Calculated properties

CoPdSi2 (cobalt palladium silicide) in P21, (100) surface, t_film = 9.3 Å by PBE => electron work function 4.6 eV